DFT results

| formula | system | functional | remark | ΔE_diss(0 K) [eV] |
|---|---|---|---|---|
| dissociation of gaseous SiBr into Si and Br atoms | - | r2SCAN-D4//ωB97X-D3(BJ) | not checked against measurements | 3.84 |
| splitting of a free SiF₂Br₂ molecule into neutral SiF₂Br and Br fragments | - | B2GP-PLYP-D3(BJ)//ωB97X-D3(BJ) | not checked against measurements | 4.02 |
| gas-phase dissociation P(OEt)3 → P(OEt)2 + OEt | - | r2SCAN-D4//ωB97X-D3(BJ) | not checked against measurements; a structure keeps a stray imaginary mode | 3.63 |
| splitting of a free CF₃COF molecule into neutral CF₃CO and F fragments | parent molecule: trifluoroacetyl fluoride | r2SCAN-D4//ωB97X-D3(BJ) | not checked against measurements | 5.06 |
| gas-phase dissociation W(tBu)Cl5 → W(tBu)Cl4 + Cl | - | r2SCAN-D4//ωB97X-D3(BJ) | not checked against measurements | 2.12 |
| splitting of a free PbH₂ molecule into neutral PbH and H fragments | - | B2GP-PLYP-D3(BJ)//ωB97X-D3(BJ) | not checked against measurements | 2.07 |
| gas-phase dissociation TiCl3(acac) → TiCl2(acac) + Cl | acac: acetylacetonato | r2SCAN-D4//ωB97X-D3(BJ) | not checked against measurements | 3.28 |
| the gas-phase dissociation CoCp(CO)(N2) → CoCp(N2) + CO | - | PBE0-D3(BJ)//ωB97X-D3(BJ) | not checked against measurements; a ground state's spin is unsure | 1.17 |
| gas-phase dissociation AsCl2(OtBu) → AsCl2 + OtBu | - | ωB97M-V//ωB97X-D3(BJ) | not checked against measurements | 3.11 |
| the gas-phase dissociation TiH3Cl → TiH2Cl + H | - | PBE0-D3(BJ)//ωB97X-D3(BJ) | not checked against measurements | 2.16 |
| splitting of a free AlHF₂ molecule into neutral AlHF and F fragments | - | PBE0-D3(BJ)//ωB97X-D3(BJ) | not checked against measurements | 6.50 |
| splitting of a free MoI₅ molecule into neutral MoI₄ and I fragments | - | PBE0-D3(BJ)//ωB97X-D3(BJ) | not checked against measurements | 0.74 |
| splitting of a free AsOF molecule into neutral AsF and O fragments | - | ωB97M-V//ωB97X-D3(BJ) | not checked against measurements | 5.47 |
| splitting of a free SiH₃I molecule into neutral SiH₂I and H fragments | - | ωB97M-V//ωB97X-D3(BJ) | not checked against measurements | 3.83 |
| gas-phase dissociation SiF3(SMe) → SiF3 + SMe | - | r2SCAN-D4//ωB97X-D3(BJ) | not checked against measurements | 3.81 |
| gas-phase dissociation BEt2 → BEt + C2H5 | - | PBE0-D3(BJ)//ωB97X-D3(BJ) | not checked against measurements | 3.31 |
| gas-phase dissociation SiH2(SMe2) → SiH2 + Me2S | - | PBE0-D3(BJ)//ωB97X-D3(BJ) | not checked against measurements | 1.31 |
| gas-phase dissociation Mg(OH)(OMe) → Mg(OMe) + OH | - | B2GP-PLYP-D3(BJ)//ωB97X-D3(BJ) | not checked against measurements | 4.60 |
| gas-phase dissociation Ag(dmae) → Ag + dmae | dmae: 2-dimethylaminoethoxo | PBE0-D3(BJ)//ωB97X-D3(BJ) | not checked against measurements | 1.89 |
| gas-phase dissociation AlMe2(SH) → AlMe2 + SH | - | ωB97M-V//ωB97X-D3(BJ) | not checked against measurements | 4.28 |
| the gas-phase dissociation SnH3(tBu) → SnH3 + tBu | - | r2SCAN-D4//ωB97X-D3(BJ) | not checked against measurements | 2.16 |
| gas-phase dissociation HfBr(NMe2) → Hf(NMe2) + Br | - | PBE0-D3(BJ)//ωB97X-D3(BJ) | not checked against measurements; the spin-orbit correction may lower a closed shell slightly too much | 4.55 |
| gas-phase dissociation Zr(vinyl)(OMe)3 → Zr(vinyl)(OMe)2 + OCH3 | - | PBE0-D3(BJ)//ωB97X-D3(BJ) | not checked against measurements | 4.73 |
| dissociation of gaseous SnI into Sn and I atoms | - | CCSD(T)//ωB97X-D3(BJ) | not checked against measurements; an atom's spin-orbit lowering may be too small | 2.67 |